Crystal & Space group & Case & Method & Remark & Result \\
\hline
In$_5$Ga$_2$P$_3$As$_4$ & Cm & neutral In vacancy (site 3 of 5), 42-atom cell & DFT-r2SCAN & - & mean outward NN displacement Δr around the defect -0.234 Å; largest displacement of a host atom 0.403 Å \\
CoPt$_2$Ni (110) surface & Pmm2 & 8.6 Å film & DFT-PBEsol & - & surface energy γ 2.0 J m⁻² \\
Pt$_2$PdNi$_3$ (11-20) surface & P3m1 & 6.7 Å film & WC & - & density of states within about 0.2 eV of the Fermi energy 1.681 states/eV per atom; DOS spin polarization near E$_F$ -59.64 %; largest single-site spin moment (m$_{max}$) 0.919 Bohr magnetons \\
Pt$_3$Ag$_2$ (10-11) surface & R-3m & 9.6 Å film & DFT-PBEsol & - & surface energy γ 1.8 J m⁻² \\
GdFe$_2$B$_2$ (100) surface & I4/mmm & 3.6 Å film & HISS & - & work function φ 2.8 eV \\
Ba2Nb5O9 & P4/mmm & Ca substituting for Ba, 1 in 4 & PET-OMat-S (machine-learned potential) & - & substitutional energy 0.6 eV \\
MgZnO$_2$ (100) surface & Pmma & 19.1 Å film & HSE12 & - & CBM depth below vacuum 1.8 eV \\
NbW$_4$AlN$_6$ & P3m1 & neutral Al-on-W antisite defect (site 3 of 4), 48-atom cell & DFT-r2SCAN & - & density of states within about 0.4 eV of the Fermi energy 0.468 states/eV per atom \\
MoIr (110) surface & P4/mmm & 9.7 Å film & DFT-HSE06 & - & work function φ 4.6 eV \\
TiPt$_2$Cu & P4/mmm & - & r2SCAN+SOC & - & theoretical energy band gap 0.0 eV \\
MgZr$_2$Pt & - & (110)-oriented film, about 12 Å thick & DFT-PBEsol & - & work function φ 3.9 eV \\
SrIn6Ga2 & P4/mmm & Zn substituting for Ga, 1 in 8 & vdW-DF2 & doubtful: it includes the strain energy of another functional's geometry & substitutional energy 0.0 eV \\